According to DFT-r2SCAN, nickel trialuminide (NiAl3) [Pnma] (Fe3C-type structure (c < a < b), uniaxial tension along [100]) has a length of the most stretched Ni–Al bond at 0% tensile strain of 2.465 Å, a length of the most stretched Ni–Al bond at 1% tensile strain of 2.483 Å, a length of the most stretched Ni–Al bond at 2.5% tensile strain of 2.514 Å, a length of the most stretched Ni–Al bond at 5% tensile strain of 2.573 Å, a length of the most stretched Ni–Al bond at 7.5% tensile strain of 2.645 Å and a length of the most stretched Ni–Al bond at 10% tensile strain of 2.727 Å.
According to ωB97M-V//r²SCAN+rVV10, the reaction Al* + 3 F* + CH3CN(g) → AlF3(CH3CN)(g) at the added Al atom (originally bonded to 5 F) on α-AlF3(01-12) plus one AlF3 unit (in-plane supercell area: 1.92 nm2) (remark: not checked against measurements) has an overall reaction energy per removed atom of 1.92 eV.
According to HSE06 on r²SCAN geometries, an O atom (bonded to 3 Ga; 2.78 Å from the defect) at an O vacancy (charge +2; the missing O was bonded to 3 Ga; nearest metals Ga at 2.2 Å, Ga at 2.2 Å, Ga at 2.8 Å, Ga at 2.9 Å and Ga at 3.5 Å) in amorphous In-Ga oxide (In:Ga = 1:1) (remark: such values missed their lab check; a learned potential made the glass) has a ¹⁷O C_Q of 5.62 MHz.
According to r²SCAN ΔSCF on r²SCAN+rVV10 geometries, a C atom (in CH2; bonded to 2 H, and to 3 W of the surface) of the adsorbed product of the step Me* → CH2* + H* (earlier: Me is adsorbed alone) on bare W(110) slab (areal coverage of 0.88 per square nanometer) (remark: its lab check passed, but had no case like this; the product may have lower forms) has an EB(C 1s) (EF = 0, calibrated to one experimental line) of 283.55 eV.
According to PBEsol on HSE06 geometries, the hafnium-hafnium pair (Hf_Y–Hf_Y) in cubic yttria [Ia-3] (charge -1, spin 1/2, on the Y site with 6 O at a mean 2.28 Å and the Y site with 6 O at a mean 2.28 Å, about C1 symmetry, nucleus: O with 4 Y at 2.23 to 2.34 Å, 2.27 Å from the atom with the most spin) has a ¹⁷O isotropic hyperfine coupling constant of -12.9 MHz, an anisotropic ¹⁷O hyperfine coupling constant b (A∥ = a + 2b) of -2.34 MHz, a ¹⁷O quadrupolar coupling constant CQ of -0.61 MHz and a Voronoi spin population of the atom of 0.050 electrons.
According to DFT-r2SCAN, Zr at the fcc Cu Σ27(115)[1-10] symmetric tilt grain boundary (Cu substitutional site, 1.4 Å off the boundary plane, 1 solute/1.00 nm²) (remark: this method missed its lab check) has a segregation energy ΔE_seg from a bulk Cu substitutional site (negative if bound) of -0.29 eV.
At the PBEsol at r²SCAN's lattice level, the gallium-hydrogen pair (Ga_Al–H_i) in 2H-aluminum nitride (charge -1, Cs symmetry, local vibrational mode: the 2nd highest of 3) shows a harmonic vibrational wavenumber of 1647 cm^-1.
According to r²SCAN+rVV10, Au(100) + 3.0 S/nm² (adsorbed on the bare surface) (in-plane supercell area: 1.34 nm2) has a number of back bonds broken in the simulation cell of 0.
At the harmonic transition-state theory on RPBE//rev-vdW-DF2 level, CH3OH* → CH2OH* + H* over Mo(110) carrying 1.1 PhMe/nm² (periodic surface cell of 1.75 square nanometres) (remark: any barrier to entering the layer is left out) shows a base-10 logarithm of the reaction probability per incident gas molecule at 300 °C, if not blocked by the layer of -10.2.
At the PBEsol on r²SCAN geometries level, manganese incorporated on the rhodium sublattice in rhodium aluminide (RhAl) [Pm-3m] (remark: not checked against measurements) shows a heat of solution of manganese (references: bulk Mn and bulk Rh) of 1.55 eV.
At the PBEsol on r²SCAN+rVV10 geometries level, a shorted ferroelectric capacitor of (001)-oriented Hf0.5Zr0.5O2 (space group Pca2_1) with NiO2-terminated LaNiO3(001) electrodes (8 cation planes thick, ordered alloy, cubic perovskite LaNiO3 strained to fit the film, abrupt single-domain model, polarization counted from cubic fluorite) (remark: the same calculation in HSE06 missed its lab check; the electrode is strained by up to 6.2%; an electrode reconstructed; a band edge is near the Fermi level in r2SCAN+rVV10, so carriers may spill into the film) shows an electron SBH at the interface on the tail side of the polarization vector of 3.90 eV, an electron SBH at the interface on the head side of the polarization vector of 3.88 eV, a hole SBH at the interface on the tail side of the polarization vector of 0.14 eV and a depth of the valence-band maximum below the electrode Fermi level (P toward the interface) of 0.16 eV.
At the rev-vdW-DF2 level, the band of the Si-O stretch of O bonded to three Hf and Si (one mode per cell) at the reacting site after the step O-H* + SiCl4 → O-SiCl3* + HCl on OH-covered monoclinic HfO2(-111) (2.3 terminal OH nm⁻², 2.3 bridging OH nm⁻²) (slab model with a cell area of 1.3 nm²) (remark: not checked against measurements; the product may have lower forms) shows an IR band intensity per simulation cell (electric field along the surface normal) of 110 km/mol.